orthorhombic ordered InBiSSe0.5Te1.5 [Imm2] / hybrid DFT (HSE06) (remark: doubtful: it includes the strain energy of another functional's geometry) / ΔE_f -0.10 eV atom⁻¹
trigonal PbB2O3F2 [P31m] / rev-vdW-DF2 / ΔE_f -2.55 eV atom⁻¹
orthorhombic Pd2Cu7Al3 [Imm2] / DFT (r2SCAN) (remark: doubtful: it includes the strain energy of another functional's geometry) / ΔE_f -0.34 eV atom⁻¹
Ag3Cu [P4/nmm] / hybrid DFT (HSE06) (remark: doubtful: it includes the strain energy of another functional's geometry) / ΔE_f 0.03 eV atom⁻¹
Cu4Cd2Si2Te5S3 [P1] / SevenNet-l3i5+D3(BJ) (machine-learned potential) / ΔE_f -0.25 eV atom⁻¹
trigonal RbIrPoO6 [P312] / DFT (r2SCAN) / ΔE_f -1.00 eV atom⁻¹
CdHg3S4 [P-43m] / AM05 (remark: doubtful: it includes the strain energy of another functional's geometry) / ΔE_f -0.25 eV atom⁻¹
orthorhombic LiGdO2 [Pnma] / SevenNet-0 (machine-learned potential) / ΔE_f -2.90 eV atom⁻¹
orthorhombic FrNaLiP [Pmn21] / DFT (PBEsol) / ΔE_f -0.34 eV atom⁻¹
rhombohedral Ba2RhNi [R3m] / DFT (PBEsol) / ΔE_f -0.14 eV atom⁻¹
cubic ordered Ta0.75Nb0.25Ni4Al [P-43m] / DFT (r2SCAN) / ΔE_f -0.32 eV atom⁻¹
rhombohedral Ba8Ir4CuAu3 [R3m] / DFT (r2SCAN) (remark: doubtful) / ΔE_f -0.33 eV atom⁻¹
hexagonal NaICl2 [P63/mmc] / r2SCAN+rVV10 (remark: doubtful: it includes the strain energy of another functional's geometry) / ΔE_f -1.24 eV atom⁻¹
monoclinic PdPt5Cu4 [P2/m] / PET-OMat-S (machine-learned potential) / ΔE_f -0.08 eV atom⁻¹
pyrite-type palladium diselenide / DFT (PBEsol) / ΔE_f -0.30 eV atom⁻¹
tetragonal MgLaAgSi2 [I-4m2] / PET-OMAD-S (machine-learned potential) / ΔE_f -0.52 eV atom⁻¹
Ba4GeTeIBr [P2/m] / SevenNet-l3i5 (machine-learned potential) / ΔE_f -1.49 eV atom⁻¹
YAgS2 [P2/m] / hybrid DFT (HSE06) / ΔE_f -1.55 eV atom⁻¹
triclinic Sc4Ga2AlBN8 [P1] / DFT (PBEsol) / ΔE_f -1.19 eV atom⁻¹
MnNi3Zn2 [P-3m1] / DFT (PBEsol) / ΔE_f -0.17 eV atom⁻¹
rhombohedral Sr4Te3 [R-3m] / DFT (LDA) (remark: doubtful: it includes the strain energy of another functional's geometry) / ΔE_f -1.44 eV atom⁻¹
orthorhombic RuBiO4 [Cmcm] / SevenNet-0 (machine-learned potential) / ΔE_f -1.09 eV atom⁻¹
Ti4PdS8 [I-4m2] / r2SCAN+SOC (remark: doubtful: it includes the strain energy of another functional's geometry) / ΔE_f -1.40 eV atom⁻¹
rhombohedral ordered In0.2Al0.8As0.8Sb0.2 [R3m] / SG4 (remark: doubtful: it includes the strain energy of another functional's geometry) / ΔE_f -0.22 eV atom⁻¹
ScMnGe [P4/nmm] / optB86b-vdW (remark: doubtful: it includes the strain energy of another functional's geometry) / ΔE_f -0.57 eV atom⁻¹
tetragonal Ca2NiAgC [P4/mmm] / DFT (PBEsol) / ΔE_f -0.16 eV atom⁻¹
Pt4Pd5Zn [Pmmm] / DFT (PBEsol) / ΔE_f -0.13 eV atom⁻¹
trigonal HfTi2TaN4 [P3m1] / MS1 (remark: doubtful: it includes the strain energy of another functional's geometry) / ΔE_f -1.50 eV atom⁻¹
trigonal InFe2Co9N3 [P-3m1] / MACE-MPA-0 (machine-learned potential) / ΔE_f 0.04 eV atom⁻¹
monoclinic scandium(III) selenide [P21/m] / PET-OMAD-S (machine-learned potential) / ΔE_f -1.69 eV atom⁻¹
Mg3HfTi2N6 [C2/m] / DFT (LDA) (remark: doubtful: it includes the strain energy of another functional's geometry) / ΔE_f -1.73 eV atom⁻¹
tetragonal Co4PtAl5 [P4/mmm] / hybrid DFT (HSE06) (remark: doubtful: it includes the strain energy of another functional's geometry) / ΔE_f -0.57 eV atom⁻¹